Calculated properties

DFT-r2SCAN gives an O atom (bonded to 2 In and 2 Zn; 2.82 Å from the defect) at an O vacancy holding one H (charge +1; as H on metal; the missing O was bonded to 1 In, 1 Ga and 2 Zn; nearest metals Ga at 1.9 Å, Zn at 2.0 Å, In at 2.3 Å, Zn at 2.6 Å and Ga at 3.5 Å) in low-density a-InGaZnO$_4$ (ρ = 5.53 g/cm³) (remark: such values missed their lab check; a learned potential made the glass) a ¹⁷O C_Q of 2.25 MHz and a quadrupolar asymmetry of 0.68.